Simulation summary

Task: estimate the WC result for the (001) surface of rock-salt PbSe (Fm-3m) (18.6 Å film) (remark: doubtful: it includes the strain energy of another functional's geometry).
Answer: surface energy 0.2 J/m²

Q: What does GGA-PBE give for rock salt LaAs?
A: The lattice constant a is 6.195 Å.
When LaAs (Fm-3m) is measured, a = 6.14 Å (rock salt).

Q: What does r²SCAN give for the (11-20) facet of InGa3AlP5 (R3m, no. 160) (film thickness 5.9 Å)?
A: The calculated band gap is 0.8 eV.

Task: estimate the HSE06@PBE result for cubic CsPbBr3 (Pm-3m, no. 221).
Answer: calculated band gap 2.1 eV

Task: estimate the r²SCAN result for Sb incorporated on the vanadium sublattice in VNbCN (R3m, no. 160) (x_Sb = 25%).
Answer: density of states within about 0.4 eV of the Fermi level 0.405 states/eV per atom

Task: estimate the PBEsol+D3 result for the (110) surface of 3C-SiC (F-43m) (6.2 Å film, hydrogen-capped).
Answer: ionization potential 5.1 eV

Q: What does GGA-PBEsol give for the (11-20) surface of ScInO3 (R3c) (8.1 Å film)?
A: The surface energy is 1.4 J/m².

Q: What does DFT-LDA give for Pb incorporated on the Mo sublattice in WMoGeSi3 (P4mm, no. 99) (1 out of 4)?
A: The density of states within about 0.4 eV of the Fermi level is 0.334 states/eV per atom.